DFT results

Crystal & Space group & Method & Remark & CBM effective mass [m₀] \\
\hline
ZnBeS$_2$ & Pmc2$_1$, #26 & vdW-DF3-opt1 & doubtful & 0.40 \\
ScNaTe$_2$ & P$\bar{3}$m1, #164 & r2SCAN & - & 0.80 \\
MgBa$_2$O$_3$ & Immm, #71 & LDA & - & 0.48 \\
HgTl2Cl2 & I4/mmm & LDA & - & 0.34 \\